Simulation summary

Formula, System, Functional, Remark, Adsorption energy before reaction (negative if bound) [eV], Reaction energy (from the separated reactants to the separated products) [eV], "Reaction energy (from the separated reactants to the separated products, at the best site found) [eV]", "Reaction energy (from the separated reactants to the adsorbed products, before desorption) [eV]", Desorption energy of the gaseous product [eV]
Ge(100)-2×1 with the dangling bond of every dimer atom saturated by one F, "etch step (*Ge)2(*GeF)GeF + NH3(g) → (*Ge)2(*GeF)Ge(NH2) + HF(g) (NH3 replacing F), cell area 1.28 nm²", rev-vdW-DF2//r²SCAN+rVV10, not checked against measurements, -0.94, 0.20, 0.13, -0.44, 0.64